Calculated properties

BEEF-vdW gives monoclinic Zr4NiPdGe2Si2 [No. 8] a density of states within about 0.2 eV of the Fermi level of 0.494 states/eV per atom.

r²SCAN+rVV10 predicts that monoclinic C14H14I6Sn [No. 9] has a theoretical smallest direct gap of 0.895 eV.

DFT-PBEsol predicts that Ag2CdSiSSe3 [Cm] (remark: without LO-TO splitting) has a highest zone-center phonon of 463 cm-1.

DFT-r2SCAN gives monoclinic SrV3O8 [No. 11] a formation energy of -2.79 eV/atom.

PET-OMAD-S (machine-learned potential) gives Pt5AlGe [P4/mmm] a bulk modulus of 214 GPa.

r²SCAN+rVV10 gives Hf3Zr3PtLi [R3] a density of states within about 0.2 eV of the Fermi level of 1.218 states/eV per atom.

TPSS predicts that cubic BaFeO3 [Pm-3m] (+2.4% uniaxial strain along [001], other dimensions held) has a theoretical band gap of 0.00 eV.

optB88-vdW predicts that tetragonal WO3 [No. 130] (+3.6% uniaxial strain along [100]) has an electron effective mass of 0.23 m_e. As measured, unstrained WO3 (P21/c) has an electron mass of 0.9 m_e (298 K, approximate value).

PET-OMAD-S (machine-learned potential) gives hexagonal Ba2PbBr3I3 [No. 190] a volume of 34.2 Å³/atom.

DFT-PBEsol gives tetragonal CoCuAs [No. 129] a magnetic moment of 0.04 μB/atom.

PET-OMat-S (machine-learned potential) predicts that In2B2As3Sb [Fmm2] (remark: doubtful: it relaxed to a cell whose proportions differ from the given one's by over 8%) has a formation energy of 0.24 eV/atom.

DFT-PBEsol gives monoclinic Ta8Nb2Ni [No. 12] a density of states within about 0.4 eV of the Fermi level of 1.058 states/eV per atom.

DFT-HSE06 predicts that rhombohedral Al7As3P4 [No. 160] (remark: doubtful: it includes the strain energy of another functional's geometry) has a formation energy of -0.68 eV/atom.

r²SCAN+SOC predicts that tetragonal LaNi2Sb2 [No. 139] has a density of states within about 0.2 eV of the Fermi level of 0.385 states/eV per atom.

DFT-HSE06 gives trigonal TaSn2S2Se4 [No. 156] a theoretical band gap of 0.00 eV.

AM05 predicts that rhombohedral Sr2PtNiO6 [No. 148] (remark: doubtful: the gap is so narrow that the bands may be crossed or inverted) has a theoretical smallest direct gap of 0.152 eV.